crystal & case & functional & remark & result \\
\hline
otherwise H-covered Si(001) with a (2×1) reconstruction & reaction PH3(g) → PH2* + H* (dissociative adsorption) at the two atoms of one dimer (bare Ge and bare Ge), surface cell area 2.36 nm² & transition-state theory on rev-vdW-DF2//r2SCAN+rVV10 & r2SCAN+rVV10 missed its lab check on barriers & log10 of the rate constant in s⁻¹ from the adsorbed state at 800 °C 8.9; log10 of the rate constant in s⁻¹ from the adsorbed state at 1000 °C 9.5 \\
(2×1) phase of H-covered Si(001) & reaction H* + H* → H2(g) (recombinative desorption) with one atom from each of two neighbouring top atoms that aren't dimerised (SiH-H and SiH-H), surface cell area 2.36 nm² & transition-state theory on RPBE//r2SCAN+rVV10 & r2SCAN+rVV10 missed its lab check on barriers; a lower path may exist & log₁₀ of the first-order rate constant for barrier crossing at 400 °C, in s⁻¹ -5.2; log₁₀ of the first-order rate constant for barrier crossing at 600 °C, in s⁻¹ -0.9; log₁₀ of the first-order rate constant for barrier crossing at 800 °C, in s⁻¹ 1.8; log₁₀ of the first-order rate constant for barrier crossing at 1000 °C, in s⁻¹ 3.6 \\